DFT results

Formula  Symmetry  System  Theory  Remark  Result
H2O* on Si-terminated C54-TiSi2(111)  -  -  detailed balance with unit sticking on rev-vdW-DF2  this method missed its lab check on binding energies  log₁₀ of the desorption rate coefficient in s⁻¹ at 200 °C 12.4; log₁₀ of the desorption rate coefficient in s⁻¹ at 300 °C 12.8; log₁₀ of the desorption rate coefficient in s⁻¹ at 400 °C 13.1
the reaction Si(CH3)2(CHCH2)* → Si(CH3)(CHCH2)* + CH3* on Cu(111)  -  -  harmonic transition-state theory on optB88-vdW//rev-vdW-DF2  the same calculation in rev-vdW-DF2 missed its lab check on barriers  log10(k_1/s⁻¹), forward step, T = 200 °C -1.8; log10(k_1/s⁻¹), forward step, T = 300 °C 0.8; log10(k_1/s⁻¹), forward step, T = 400 °C 2.7; log10 k_b (s⁻¹ per site, unit coverages) at 300 °C 9.3
H-covered Si0.75Ge0.25(001)-2×1, coherently strained to Si (−1.0% in-plane strain)  -  reaction Si3H8(g) + H* → SiH3* + Si2H6(g) (exchange with a surface group; the molecule's Si atom gives one of its own H atoms to the leaving group, and takes the surface's) at a surface Si atom, lateral cell area of 2.36 nm²  RPBE//r²SCAN+rVV10  not checked against measurements; one random arrangement of the alloy  pre-reaction adsorption energy, negative when bound 0.44 eV; reaction energy from separated reactants to separated products -0.07 eV; reaction energy from separated reactants to adsorbed products, before desorption 0.17 eV; desorption energy of the gas-phase product -0.25 eV
rutile MgF2  P42/mnm  B on Mg's site  DD-RSH-CAM  a further charge may be stable; this method missed its lab check  max. stable charge state q 1 e; lowest thermodynamically stable charge state -1 e
NH2/Cu2O(111), clean surface  -  molecular adsorption, coverage 0.81 nm⁻²  ωB97M-V//r²SCAN+rVV10  not checked against measurements; distant slab atoms move, so it may depend on the cell's size; the surface is metastable, as it has a lower form  adsorption energy, negative when adsorption is favourable -2.80 eV
reaction Ir(EtCp)(cod)* → Ir(EtCp)* + cod* on Ir(211)  -  cod: 1,5-cyclooctadiene  harmonic transition-state theory on optB88-vdW//rev-vdW-DF2  the same calculation in rev-vdW-DF2 missed its lab check on barriers; the barrier may be far too high, as the path may not begin at the reactant's lowest pose; the saddle is mainly another motion than the bond's breaking  log10(k_1/s⁻¹), forward step, T = 200 °C -22.2; log10(k_1/s⁻¹), forward step, T = 300 °C -15.6; log10(k_1/s⁻¹), forward step, T = 400 °C -10.9; log10 k_b (s⁻¹ per site, unit coverages) at 300 °C -30.9; log10 of the fraction of gas-phase collisions with the surface that lead to reaction at 300 °C 0.0
pristine molybdenum (110) substrate  -  N atom (bonded to 2 C and Zr) of intact adsorbed Zr(NMe2)4, coverage = 0.89/nm2  r²SCAN ΔSCF on r²SCAN+rVV10 geometries  its lab check passed, but had no case like this; the hole is probably overscreened in this small cell; a charge-transfer final state, so the main line may lie higher  nitrogen 1s electron binding energy below the Fermi level after calibration against a single experimental peak 398.22 eV
reaction HCl* + O* → OH* + Cl* on Al-terminated RuAl(100)  -  -  harmonic transition-state theory on optB88-vdW//rev-vdW-DF2  the same calculation in rev-vdW-DF2 missed its lab check on barriers  log10 k_fwd (s⁻¹ per site, unit coverages) at 200 °C 11.9; log10 k_fwd (s⁻¹ per site, unit coverages) at 300 °C 12.1; log10 k_fwd (s⁻¹ per site, unit coverages) at 400 °C 12.3; log10 k_b (s⁻¹ per site, unit coverages) at 300 °C -2.7
splitting of SiF3–CH3 (a cluster mimicking low-k organosilica) at the Si–C bond by HF2⁻ under aqueous conditions  -  3 added explicit waters, c(etchant) = 1 mol/L, along the associative path  ωB97M-V/C-PCM//B3LYP-D4  this method missed its lab check; the change with temperature is unreliable  log10 of the Eyring rate constant per bond (s⁻¹) at 80 °C and 1 M etchant -5.5
low-density amorphous structure of InGaZnO4 at 5.53 grams per cubic centimetre  -  O atom (bonded to 3 Ga at 1.84 to 2.06 Å), melt-quench model no. 5, without defects  LAK on r²SCAN geometries  such values missed their lab check; a learned potential made the glass  C_Q(¹⁷O) 4.43 MHz
Si–N bond cleavage by aqueous OH⁻ in the silicon nitride cluster model SiF3-N(SiH3)2  -  3 added explicit waters, c(etchant) = 1 mol/L, along the associative path  LC-ωPBE-D3(BJ)/SMD//B3LYP-D4  this method missed its lab check; ωB97M-V's Si-N barriers are far below those from measured etch rates  activation free energy at 25 °C (largest rise from the reactants or any earlier minimum) 79.2 kJ mol⁻¹; log10 of the Eyring rate constant per bond (s⁻¹) at 25 °C and 1 M etchant -1.1
two-atom system of uncharged Mg and Cd in free space  -  lowest electronic state found, relative to the separated-atom limit  scalar-relativistic Hartree-Fock  not checked against measurements  interatomic potential at 1.1 Å 67.51 eV; interatomic potential at 1.2 Å 44.46 eV; interatomic potential at 1.3 Å 30.07 eV; interatomic potential at 1.4 Å 20.96 eV; interatomic potential at 1.5 Å 15.02 eV; interatomic potential at 1.6 Å 11.03 eV